1. Si(CH₃)₃* on Al-terminated θ-CuAl₂(001): rev-vdW-DF2 d(Si_ads–Al_surf), shortest 2.49 Å, C–Si bond distance in the adsorbate 1.90 Å